DFT results

Crystal & Space group & System & Functional & Remark & Result \\
\hline
hafnium titanium nitride Hf₃Ti₂N₅ & I4/mmm, no. 139 & (110) surface plane, 8.8 Å film & r²SCAN & - & workfunction 2.07 eV \\
tantalum selenide Ta₂Se & P4/nmm, no. 129 & substitutional lead on the tantalum site (13-fold site), 1 in 16 & vdW-DF-cx & - & DOS near E_F (about ±0.4 eV) 0.495 states/eV per atom \\
Sr₃Al₁₁ intermetallic & C2/m, no. 12 & substitutional thallium on the aluminum site (12-fold site), 1 in 22 & r²SCAN & - & unit-cell edge length a 14.01 angstrom; b 10.44 angstrom; unit cell dimension c 4.503 angstrom; mean dopant-site bond length (CN = 12) 3.252 angstrom; relative change in volume per atom 2.227 % \\
hafnium niobium titanium carbide Hf₂Nb₃TiC₆ & C2/m, no. 12 & (110) surface plane, 9.0 Å film & N12 & - & workfunction 3.11 eV \\
Sc₂Bi₂Sb₂Te₉ & Cm, no. 8 & 2D sheet, 1 layer & rVV10 & - & cleavage energy 0.38 J/m2 \\
NbS2H & R3m & sheet, 2 layers & HSE06+D3 & - & ionization energy 6.79 eV \\
hafnium tungsten silicide Hf₂WSi₂ & P4/mbm, no. 127 & (100) surface plane, 13.2 Å film & HSE06 & doubtful: it includes the strain energy of another functional's geometry & surface energy σ 2.84 J/m2 \\
β-W-type Nb₃In & - & substitutional gold on the indium site, 12.5% Au & rev-vdW-DF2 & - & DOS near E_F (about ±0.4 eV) 1.259 states/eV per atom \\
indium gallium aluminum antimonide In₃GaAlSb₅ & Imm2, no. 44 & - & HSE06 & - & unit-cell edge length a 4.516 angstrom; b 4.516 angstrom; unit cell dimension c 31.96 angstrom; crystal density 5.349 g/cm³; ⟨d_NN⟩ 2.743 angstrom; shortest interatomic distance 2.696 angstrom \\
titanium nitride Ti₆N & P3̄1m, no. 162 & - & PET-OMat-S (machine-learned potential) & - & ΔE_f -0.57 eV per atom \\
InAu₂SnBi intermetallic & C2/m, no. 12 & (010) surface plane, 8.9 Å film & GGA-PBEsol & doubtful & DOS near E_F (about ±0.2 eV) 0.308 states/eV per atom \\
Zr₄NbZn₅ intermetallic & P4/mmm, no. 123 & - & vdW-DF2 & - & DOS near E_F (about ±0.4 eV) 0.662 states/eV per atom \\
ZrPt2Se5Te & Cm & - & optB88-vdW & doubtful: it includes the strain energy of another functional's geometry & ΔE_f -0.59 eV per atom \\
Sn2PtS6 & - & neutral S vacancy (next to 1 Pt and 2 Sn) in a sheet, 27-atom cell & HSE12 & doubtful & EA 4.41 eV \\
Sr2In2O5 & C2/m & (100) surface, 19.2 Å film & HSEsol & - & EA 2.11 eV \\
V4NiGa & Cmmm & (100) surface, 5.9 Å film & r2SCAN+rVV10 & - & surface energy σ 2.80 J/m2 \\
Pt₅Cu₇ intermetallic & C2/m, no. 12 & neutral vacant platinum site (site 2 of 3), 36-atom cell & HISS & - & DOS near E_F (about ±0.4 eV) 0.308 states/eV per atom \\
Sr3Zn3Al & P-1 & - & HISS & - & DOS near E_F (about ±0.4 eV) 0.547 states/eV per atom \\
La₃Ga₄ intermetallic & Immm, no. 71 & - & SG4 & - & DOS near E_F (about ±0.4 eV) 0.883 states/eV per atom \\
BaMnWO6 & P312 & (11-20) surface, 10.2 Å film & GGA-PBEsol & - & ionization energy 5.30 eV \\
Sr₂MgAg₃Al₄ intermetallic & P4̄m2, no. 115 & neutral silver interstitial, 30-atom cell, from the pure elements & vdW-DF-C09 & doubtful: it includes the strain energy of another functional's geometry & defect formation energy 1.16 eV \\
PdCu5Ag3 & Imm2 & - & optB86b-vdW & - & DOS near E_F (about ±0.4 eV) 0.284 states/eV per atom \\
Ag₂SbTe₂Se & Cm, no. 8 & neutral vacant selenium site, 36-atom cell & HSE12s & doubtful: the average over energy may be far from the value at the Fermi level itself, and can even change the other way & DOS near E_F (about ±0.4 eV) 0.454 states/eV per atom \\
rubidium carbodiimide & C2/m, no. 12 & neutral rubidium interstitial, 35-atom cell & GGA-PBEsol & - & total magnetic moment per cell 1 μ_B; largest atomic spin magnetic moment 0.045 μ_B \\
potassium rhodium telluride KRhTe₂ & P3̄m1, no. 164 & substitutional cobalt on the rhodium site, 1 in 9 & GGA-PBEsol & - & substitutional energy 0.79 eV \\
MgBe2Se3 & Cc & (010) surface, 5.8 Å film & revTPSS & doubtful: it includes the strain energy of another functional's geometry & surface energy σ 0.52 J/m2 \\
magnesium acetylide & P4₂/mnm, no. 136 & substitutional iron on the magnesium site, 1 in 16 & r²SCAN & - & total magnetic moment per cell 2 μ_B; largest atomic spin magnetic moment 1.954 μ_B \\
MnFeAl2 & Cmcm & (110) surface, 12.2 Å film & GGA-PBEsol & - & DOS near E_F (about ±0.2 eV) 0.791 states/eV per atom; spin polarisation of the electronic states near the Fermi level -43.01 %; largest atomic spin magnetic moment 2.830 μ_B \\
FeRh₃Al₂ intermetallic & P4/mmm, no. 123 & substitutional nickel on the iron site, 1 in 4 & PET-OMat-S (machine-learned potential) & - & substitutional energy 0.18 eV \\
W7Cr6 & R-3m & (10-11) surface, 8.2 Å film & r²SCAN & - & surface energy σ 3.52 J/m2 \\
lithium strontium selenide Li₂SrSe₂ & P3̄m1, no. 164 & (112̄0) surface plane, 10.7 Å film & LDA & - & ionization energy 5.01 eV \\
LaIrSbO & P4/nmm, no. 129 & - & HSE06 & - & DOS near E_F (about ±0.4 eV) 0.271 states/eV per atom \\